At the r2SCAN level, monoclinic La4CoIn [C2/m, monoclinic] shows a magnitude of the In quadrupole coupling constant of 18.5 MHz and a max. NQR freq. (In) of 3.02 MHz.

At the r2SCAN+U level, trigonal KMnPuBr6 [P-31c, trigonal] shows a magnitude of the Mn quadrupole coupling constant of 2.08 MHz, a max. NQR freq. (Mn) of 0.598 MHz, an EFG tensor eigenvalue Vzz for Br of -11.7 ×10²¹ V/m², an electric field gradient asymmetry η at the bromine nucleus of 0.36, a magnitude of the Br quadrupole coupling constant of 87.2 MHz and a max. NQR freq. (Br) of 44.5 MHz.